According to a model fitted to full electron-phonon transport (PBEsol, on bands fitted to HSE06's), copper(I) oxide (Cu2O) (space group Pn-3m, No. 224) (carriers: electrons) has a peak n-type power factor (PF) of 33 μW/(cm K²). At the a model fitted to full electron-phonon transport (PBEsol, on bands fitted to HSE06's, with spin-orbit coupling) level, InAl3Sb4 (space group P-43m, No. 215) shows a peak n-type power factor (PF) of 18 μW/(cm K²).